We ran HSE06 on In substituting for Nb in L12 NbRu3 [Pm-3m] (1 in 8) (remark: doubtful) and found that its substitutional energy is 2.37 eV.

We ran PET-OMat-S (machine-learned potential) on Ti replacing Nb in Nb2MoCo [Fm-3m] (1 in 16) and found that its substitutional energy is -0.55 eV.